At the HISS level, an O vacancy with 2 N in place of 2 O beside it near the interface of Al2SiO5 on GaN(0001) (0.8 Å into the amorphous Al2SiO5 from interface 1, the Ga face, (0001), of GaN against Al2SiO5) (remark: one site in one model; a metastable level in HSE06; includes a wider rearrangement of the stack; its depth differs with its charge; the same calculation in HSE06 missed its lab check) shows a (+1/0) charge transition level above the VBM of GaN of 0.79 eV. At the TASK level, a (V_N + 2H) defect near the interface of SiO2 on the polar surfaces of GaN (1.3 Å from the SiO2/Ga-face GaN(0001) interface (interface 1), on the GaN side) (remark: one site in one model; one charge is only metastable; the defect moves or rebonds away from this site; includes a wider rearrangement of the stack; its depth differs with its charge; the same calculation in HSE06 missed its lab check) shows a (+1/0) charge transition level above the VBM of GaN of 3.25 eV. According to TASK, Ge on Ga's site with added H near the interface of Al2O3 on GaN(0001) (3.5 Å from the Al2O3/Ga-face GaN(0001) interface (interface 1), on the GaN side) (remark: one site in one model; the passivant doesn't stay bonded at the defect; its depth differs with its charge; the same calculation in HSE06 missed its lab check) has a (+2/0) charge transition level above the VBM of GaN of 2.49 eV. At the TASK level, an N vacancy with added H near the interface of Si3N4 on the polar faces of GaN (6.0 Å from the Si3N4/N-face GaN(000-1) interface (interface 2), on the GaN side) (remark: one site in one model; a metastable level in HSE06; the same calculation in HSE06 missed its lab check) shows a (+1/0) charge transition level above the VBM of GaN of 1.50 eV.